First-principles data

α-cristobalite SiO2(101) surface with 4.9 single silanol groups per nm², surface O atom (bonded to Si, and to Hf of the adsorbate; 0.4 Å below the adsorbate-free surface's top heavy atom) beside the adsorbed product of the step O-Hf(OiPr)3* + H2O → O-Hf(OH)(OiPr)2* + iPrOH (earlier: Hf(OiPr)4 monomer binds at O-H and loses OiPr as iPrOH), coverage = 0.61/nm2 by r2SCAN on r2SCAN+rVV10 geometries (remark: the product may have lower forms) -> Bader charge of O (ground state) -1.45 e, Bader charge of O (with the core hole, counting its charge) -0.83 e
(-111)-oriented monoclinic HfO2 after surface hydroxylation (2.3 × 10¹⁴ terminal and 2.3 × 10¹⁴ bridging OH groups/cm²), O atom (in C5MoO5; bonded to C; O-C 1.14 Å; one of 2 alike) of the adsorbed product of the step Mo(CO)6 → Mo(CO)5* + CO, coverage = 0.76/nm2 by r2SCAN on r2SCAN+rVV10 geometries (remark: the product may have lower forms) -> Bader charge of O (ground state) -1.15 e, Bader charge of O (with the core hole, counting its charge) -0.69 e, adsorbate's gain of Bader electrons with the core hole (which overstates the charge transfer) 0.15, range of the initial-state O 1s shifts over the like atoms (highest less lowest) 0.13 eV
α-Al2O3 (R-3c), interstitial H next to interstitial O, charge +1, atom: O with 1 H at 1.05 Å, 4 Al at 1.91 to 2.29 Å and 1 O at 2.39 Å, 1.1 Å from the defect by r2SCAN -> Bader charge of O (ground state) -1.59 e, change in the Bader charge of O (from the perfect crystal) 0.08 e